DFT results

individual niobium adatom on the surface of monolayer 1T-SnS2 / r²SCAN+rVV10 / d_min(adatom–S) at the lowest-energy adsorption site: 2.34 Å / adatom height at the lowest-energy site, relative to the outermost atom of the clean surface: -0.06 Å / Bader charge q in the most favorable site: 1.48 e / Hirshfeld spin moment (absolute value) of the adsorbed atom at its global-minimum adsorption site: 0.33 μB